DFT results

According to Hartree-Fock, Sc2InGaN4 (space group Cmmm, No. 65) (+1.2% biaxial strain in the (100) plane) has a calculated band gap of 8.3 eV.

According to r²SCAN, ordered Sn0.125Si0.875 (space group P-4m2, No. 115) (-1.2% biaxial strain in the (001) plane) has a calculated band gap of 0.4 eV.

According to r2SCAN+SOC, SnGe2C (space group R3m, No. 160) (+1% biaxial strain in the (0001) plane) has a calculated band gap of 0.0 eV.

According to HSE, NaCaLaBr6 (space group P3, No. 143) has a calculated band gap of 5.1 eV.